RPBE predicts that the (0001) surface of Hf2CP (P63/mmc) has a DFT (RPBE) adsorption energy for H* of -1.22 eV, a DFT (RPBE) adsorption energy for O* of -2.75 eV and a RPBE adsorption energy of H relative to that of O of 1.53 eV.